{"compound": "PtV₄MnC₂", "space_group": "Immm, No. 71", "method": "PBEsol", "remark": "doubtful: the cell and its end members may not have kept one structure", "mixing enthalpy with respect to Immm V₅PtC₂ and Immm Mn₅PtC₂ [meV atom⁻¹]": -77.81}